Simulation summary

silicon carbide (SiC) [F-43m], Mg_Si at the C-core Lomer edge dislocation, Burgers vector 1/2⟨110⟩, line along ⟨110⟩, glide plane (001), core structure: 5/7 ring, one defect per 12.3 Å of line / HSE06 on r2SCAN geometries (remark: the same calculation in r2SCAN missed its lab check in Si; the crystal between the cell's cores is strongly sheared) / binding energy to the dislocation in charge state -1 (positive = attractive): 2.45 eV / binding energy to the dislocation in charge state -2 (positive = attractive): 2.58 eV